DFT results

r2SCAN on r2SCAN+rVV10 geometries run on slab model of the orthorhombic Pca21 Hf0.5Zr0.5O2 (111) surface (free-standing, 5 cation layers), P ∥ c, alternating Hf/Zr planes, 1 HF(ads)/45 Å² on each face (remark: not checked against measurements; sensitive to the arrangement of H) finished: electron potential energy in vacuum outside the positive polar surface minus that outside the negative one = -1.51 eV
r2SCAN on r2SCAN+rVV10 geometries run on freestanding nanosheet of polar Pmn2_1-phase HfO2 with (011) faces and 5 cation layers, indexed on a 3.4 × 5.1 × 3.8 Å cell, with 4 H2O taken up on each face per 43 Å² cell, faces named by its polarization as cut (remark: not checked against measurements; the film left that phase as it relaxed, and what it became depends on the search; some molecules are loosely bound and turn easily; sensitive to the arrangement of H) finished: electron potential energy in vacuum outside the positive polar surface minus that outside the negative one = 0.90 eV
r2SCAN+rVV10 run on slab model of the orthorhombic Pca21 ZrO2 (011) surface (free-standing, 8 cation layers), polar axis [001], replacements of 3 O by 2 N, 1 per side per 38 Å² cell (remark: not checked against measurements; it may have no barrier to the lower form; only metastable) finished: electron potential energy in vacuum outside the positive polar surface minus that outside the negative one = -0.95 eV